Computed values

With r²SCAN, we obtain for Heusler GeMnPd₂ (space group #225) an ε1 at 633 nm of -3.0 and an optical dielectric constant (imaginary part, 633 nm) of 9.5. Calculations on orthorhombic Al₉La₂Pd₃ (space group #63) with r²SCAN yield an ε1 at 633 nm of 3.9 and an optical dielectric constant (imaginary part, 633 nm) of 28. Calculations on hexagonal InPdY (space group #189) with r²SCAN yield an ε1 at 633 nm of 1.1 and an optical dielectric constant (imaginary part, 633 nm) of 15. Calculations on tetragonal Ga₃GeLaPd (space group #107) with r²SCAN yield an ε1 at 633 nm of 3.3 and an optical dielectric constant (imaginary part, 633 nm) of 22. With r²SCAN, we obtain for tetragonal Sn₃Y (space group #139) an ε1 at 633 nm of -18 and an optical dielectric constant (imaginary part, 633 nm) of 24. With r²SCAN, we obtain for monoclinic Hf₃SbTa (space group #12) an ε1 at 633 nm of 5.2 and an optical dielectric constant (imaginary part, 633 nm) of 25. With r²SCAN, we obtain for orthorhombic AuRa₂ (space group #58) an ε1 at 633 nm of -8.1 and an optical dielectric constant (imaginary part, 633 nm) of 14. With r²SCAN, we obtain for cubic Au₆InSr₁₂ (space group #204) an ε1 at 633 nm of -4.0 and an optical dielectric constant (imaginary part, 633 nm) of 12. Calculations on La2Rh2Al (space group Immm) with r²SCAN yield an ε1 at 633 nm of 2.5 and an optical dielectric constant (imaginary part, 633 nm) of 15. Calculations on rhombohedral BiSb (space group #166) with r2SCAN+rVV10 yield an ε1 at 633 nm of -6.4 and an optical dielectric constant (imaginary part, 633 nm) of 44. With r²SCAN, we obtain for tetragonal AgCu₃Sb₄Sr₂ (space group #115) an ε1 at 633 nm of 11 and an optical dielectric constant (imaginary part, 633 nm) of 6.0. Calculations on PrAuSn (space group P63/mmc) with r²SCAN yield an ε1 at 633 nm of -2.5 and an optical dielectric constant (imaginary part, 633 nm) of 15. With r²SCAN, we obtain for monoclinic Cu₄In₇Y₃ (space group #12) an ε1 at 633 nm of -5.1 and an optical dielectric constant (imaginary part, 633 nm) of 20. Calculations on orthorhombic Ir₂PtV (space group #40) with r²SCAN yield an ε1 at 633 nm of 15 and an optical dielectric constant (imaginary part, 633 nm) of 52. With r²SCAN, we obtain for rhombohedral Cu₂RhSc₄Zn (space group #166) an ε1 at 633 nm of -1.8 and an optical dielectric constant (imaginary part, 633 nm) of 10. With r²SCAN, we obtain for orthorhombic IrPtRhV (space group #47) an ε1 at 633 nm of -0.93 and an optical dielectric constant (imaginary part, 633 nm) of 52.